TaTiN$_{2}$ in Amm2, No. 38 by MACE-MPA-0 (machine-learned potential) -> Hill-averaged shear modulus G$_{H}$ 142.0 GPa, Young's modulus (Voigt–Reuss–Hill average) 372.1 GPa